Q: What does r2SCAN+U give for Ba₃Mn₂O₈ (barium manganate(V)) (No. 166)?
A: The electron mass (in the ab plane) is 2.4 m_e and the electron mass (along c) is 5.9 m_e.

Task: estimate the r²SCAN result for Ba2ZnIn (Fm-3m).
Answer: bulk modulus 24 GPa

Task: estimate the HSE06 result for BaCr2O4 (Pmmn).
Answer: calculated band gap 3.81 eV

Task: estimate the r2SCAN+rVV10 result for La2Sn3Bi3 (Pmmm).
Answer: calculated band gap 0.00 eV